Computed values

a-Si3N4 with 4.3 NH2/nm² and 4.3 NH/nm², reaction [C2H3O2]* + MoO2Br2 → Br* + [C2H3O2]MoO2Br at a full inhibitor layer of acetic acid (bound by AcOH + NH2* → C2H3O2* + NH3; 4.3 per nm²), 1.16 nm² cell by r2SCAN+rVV10 (remark: not checked against measurements; its edge-sharing tetrahedra may be unusually reactive; one patch of a glass that a learned potential made; the slab has a lower form) => ΔE, separated reactants → adsorbed products 0.05 eV
amorphous In-Ga-Zn oxide (In:Ga:Zn = 1:4:1), In atom (bonded to 5 O and 1 H; to 6 O without the defect; 1.99 Å from the defect) at interstitial H (charge -1; as H on metal; nearest metals In at 1.9 Å, In at 2.0 Å, Zn at 2.8 Å, In at 2.9 Å and Ga at 3.2 Å) by r²SCAN (remark: not checked against measurements; a learned potential made the glass; usually not the lowest form at this charge; without the cell's charged background, about 0.2 eV higher per unit of positive charge; with the core hole its sign may differ) => initial-state In 1s core-level binding energy shift relative to the In average in the defect-free film -0.25 eV, In 1s binding energy shift in the initial-state approximation, relative to the same atom without the defect 0.07 eV
the reaction CH2* → CH* + H* on Ru(10-15) by optB88-vdW//rev-vdW-DF2 (remark: not checked against measurements) => reaction energy for separately adsorbed reactants and products -0.56 eV
NH2 neutral loss (BH(NH2)⁻ → BH⁻, gas phase) by ωB97M-V//ωB97X-D3(BJ) (remark: not checked against measurements; more diffuse functions might bind the anion more; the ion is at best metastable) => dissociation energy (T = 0 K) 4.76 eV
amorphous In-Ga-Zn oxide (In:Ga:Zn = 1:2:1), O atom (bonded to 1 In and 3 Zn; 3.19 Å from the defect) at an O vacancy holding one H (charge +1; as H on metal; the missing O was bonded to 1 In, 1 Ga and 1 Zn; nearest metals Ga at 1.7 Å, Zn at 1.9 Å, In at 2.9 Å, Zn at 3.5 Å and Ga at 3.5 Å) by r²SCAN (remark: such values missed their lab check; a learned potential made the glass; includes a lasting rearrangement of the glass) => ¹⁷O quadrupole coupling constant (C_Q) -1.72 MHz, electric field gradient asymmetry parameter 0.45
F on O's site in a stack of amorphous HfO2 between Ti3AlC(001) electrodes, 1.8 Å from the electrode's outer plane at interface 1, at a site bonded to 1 Al + 2 Hf, 7.2×10¹³ per cm² by r²SCAN (remark: one site in one model; includes a wider rearrangement of the stack; the oxide holds a little charge at the Fermi level; only its sign was checked against measurements) => Δφbn (positive if EWF rises) -0.07 eV
bare W(110), reaction MoCp2H2 → C10H11Mo* + H* (by C-H scission; MoCp2H2 = bis(cyclopentadienyl)dihydridomolybdenum) at a full inhibitor layer of butanethiol (bound by BuSH → C4H9* + S* + ½ H2; 2.7 per nm²), 1.48 nm² cell by rev-vdW-DF2//r2SCAN+rVV10 (remark: not checked against measurements; the inhibitors move aside, over an unknown barrier) => ΔE, separated reactants → adsorbed products -1.65 eV
removal of one bromine atom from an isolated RhBr4 molecule to leave RhBr3 by r2SCAN-D4//ωB97X-D3(BJ) (remark: not checked against measurements; a ground state's spin is unsure) => BDE at 0 K 2.13 eV
Ta2Si (ditantalum silicide) in I4/mcm, 0.2 at.% excess Si by r2SCAN + dilute-defect thermodynamics (remark: this method missed its lab check on diffusion in compounds; a lower path may exist) => total effective activation energy (vacancy formation plus migration) for diffusion perpendicular to the c axis by Si vacancies at 300 °C 11.51 eV, Ea = E_f + Em for diffusion in the ab plane mediated by Si antisite-vacancy pairs at 300 °C, effective value 4.85 eV, Ea = E_f + Em for diffusion in the ab plane mediated by Ta antisite-vacancy pairs at 300 °C, effective value 16.36 eV, effective activation energy for Si interstitial-mediated diffusion in the basal plane at 300 °C (formation + migration) 5.81 eV
WSi2 (tungsten disilicide), ledge along [1-11] on the (110)-oriented surface, C11b structure, unreconstructed, one layer high, from the vicinal (3 2 -1) surface with terraces 9.8 Å wide, second lowest-energy edge termination in PBEsol at midway chemical potentials, whose least coordinated atom is Si with 5 neighbours, with 1 more Si atom per period than the crystal and its terraces would have by r2SCAN+rVV10 on rescaled PBEsol geometries (remark: this method missed its lab check) => ledge energy per edge period with μ at the mean of its pure-element bounds 566 meV, E_step per unit length (μ midway between the pure-element limits) 125.4 meV/Å, tungsten-rich step-edge formation energy per repeat (μ_W at its pure-element value) 813 meV, silicon-rich step-edge formation energy per repeat (μ_Si at its pure-element value) 319 meV
pristine m-HfO2(001), ordered monolayer of the thiol C8H18S (R-SH → RS* + H*, R = octyl, H* on a surface anion), 2.53 molecules per nm², 2 per cell by rev-vdW-DF2 (remark: this kind of calculation missed its lab check; such changes were mostly too negative; includes a rearrangement of the surface) => WF shift vs. uncoated substrate (flat-band vacuum-level step) -0.57 eV
an O vacancy near the interface of amorphous HfO2 on amorphous InGaZn4O7, 1.0 Å into the amorphous HfO2 from interface 1 by HISS (remark: one site in one model; shallow levels aren't counted; the defect moves or rebonds away from this site; a lower structure may be missing) => q for E_VBM ≤ EF ≤ E_CBM in a-InGaZn4O7 2 e
GaP (gallium phosphide), vacancy-H pair (V_P–H_i), in its lowest form at each charge by r²SCAN (remark: not checked against measurements) => defect relaxation volume in charge state +2 at EF = E_VBM 10.0 Å³, relaxation volume at charge +2, Fermi level at the bottom of the conduction band 3.9 Å³, ∂E^f/∂ε_biax, (001) plane, tensile ε > 0, q = +2, EF = VBM -63 meV/%, strain sensitivity of the defect formation energy under [110] uniaxial tensile stress, signed minimum over orientations (q = +2, Fermi level at VBM) -37 meV/%, max. dE_f/dε over orientations (uniaxial stress ∥ [110], tensile ε > 0, q = +2, EF = E_VBM) -25 meV/%
free-standing fluorite (Fm-3m) CeO2(110) slab with 8 cation layers, with 2 × (O added as a peroxide) on each face per 42 Å² cell by PBEsol on r2SCAN+rVV10 geometries (remark: not checked against measurements) => specific surface energy (mean of both faces, relative to the crystal and free O2 at 0 K) 1.3 J m-2, energy relative to the bulk cubic (fluorite, Fm-3m) phase and free O2 at 0 K 410.4 meV per cation, energy to add oxygen from O2 to the adsorbate-free film as peroxide, per added atom (negative if downhill) 0.141 eV, unsigned vacuum potential jump ΔV_vac between opposite faces 0.00 eV
GaSb in F-43m, coherent twin boundary on (111), a rotation twin, under 3% tensile strain along the plane's normal, counting the work against that constant stress by HSE06 on r2SCAN geometries (remark: not checked against measurements) => fault energy per unit area 16.9 mJ/m²
bare tetragonal W2N(001), of the β-Mo2N type, reaction RuO4 → RuO3* + O*, 1.46 nm² cell by r2SCAN+rVV10 (remark: this method missed its lab check on barriers; a higher saddle may lie on the way; other bonds change too; the saddle may be that of another motion; the slab has a lower form) => ETS − EIS, with the adsorbed state as initial state (IS) 1.06 eV, TS energy relative to separated reactants -10.40 eV
low quartz (silica), Ge-vacancy pair (GeSi–VSi), charge 0, atom: O with 2 O at 1.45 to 1.46 Å, part of the defect by PBEsol ΔSCF on r2SCAN geometries (remark: such values missed their lab check; less sure, as charge may have moved towards the hole) => O 1s core-level shift relative to the perfect crystal 2.89 eV
amorphous hydrogenated carbon (a-C:H) containing 36 at.% hydrogen (C96H54 model), one NH3 molecule, at one cell's bottleneck, centred 1.77 Å from the nearest atom of the undisturbed glass, closest contact H to H 1.65 Å by rev-vdW-DF2 on r2SCAN+rVV10 geometries (remark: not checked against measurements; the glass is a bond-switching model; for the intact gas, which may also react with the glass) => permeation energy barrier ΔE_perm (top of the easiest pathway through the glass, with the free gas as zero) 1.33 eV, activation energy for diffusion, from the most stable site to the top of the easiest path through the glass 1.79 eV
wurtzite AlN with Lu on 33.3% of the cation sites, (0001) film at -3% biaxial strain, one quasi-random Al32Lu16N48 cell, single domain by r²SCAN (remark: not checked against measurements) => piezoelectric coefficient e33 1.25 C/m2, piezoelectric coefficient e31 -0.73 C/m2, piezoelectric coefficient e15 -0.56 C/m2, piezoelectric modulus e31,f of a laterally clamped film -1.29 C/m2
an antiparallel bilayer of boron phosphide on MoS2 in AbA Ba stacking, sites lettered from the bottom, anions in capitals, strained to a common lattice by optB86b-vdW (remark: not checked against measurements; sensitive to the choice of valence shells) => vdW gap d_vdW (atomic plane to atomic plane) 3.440 Å
step in which adsorbed Rh(CH2CHCH2)2 and adsorbed O react to give adsorbed Rh(CH2CHCH2)(CH2CHCH) and adsorbed OH on Rh(211) by rev-vdW-DF2 (remark: this method puts whole depositions too far uphill) => reaction energy for separately adsorbed reactants and products -0.37 eV
Li2Pd in P6/mmm, r2SCAN structure by PBEsol + Boltzmann transport with a constant mean free path (remark: the same calculation in r2SCAN missed its lab check; the lattice has imaginary phonons at 295 K in one or more functionals; so anisotropic that a polycrystal's value can lie far from the mean) => effective carrier density derived from the magnitude of the averaged Hall coefficient at 295 K 2.77 ×10²² cm⁻³, carrier Hall mobility normalised to a mean free path of 1 nm at 295 K 1.76 cm²/(V s)
amorphous InGaZnO4 (cooled at 270 K/ps), Ga atom (bonded to 4 O; 2.69 Å from the defect) at an O vacancy holding one H (charge -1; as H on metal; the missing O was bonded to 1 In, 1 Ga and 1 Zn; nearest metals Zn at 1.6 Å, In at 2.0 Å, Ga at 2.5 Å, Zn at 3.1 Å and Zn at 3.5 Å) by r²SCAN (remark: not checked against measurements; a learned potential made the glass; it may ionize in a larger cell; metals trap two of the electrons, and in HSE06 such forms are almost never as stable as charge +1; includes a lasting rearrangement of the glass; without the cell's charged background, about 0.2 eV higher per unit of positive charge; with the core hole its sign may differ) => initial-state Ga 1s core-level binding energy shift relative to the Ga average in the defect-free film -0.13 eV, Ga 1s binding energy shift in the initial-state approximation, relative to the same atom without the defect 0.12 eV
4H-silicon carbide, substitutional Sn on the Si site (SnSi), 4H polytype, hexagonal (h) Si site, neutral, averaged over directions by PBEsol (partly with r2SCAN force constants) + T-matrix and Boltzmann transport (remark: the same calculation in r2SCAN missed its lab check; from a small supercell, whose images affect the defect strongly) => defect concentration giving ΔκL/κL,0 = −10% at 300 K 1.1e+18 per cm³, defect concentration giving ΔκL/κL,0 = −50% at 300 K 4.1e+19 per cm³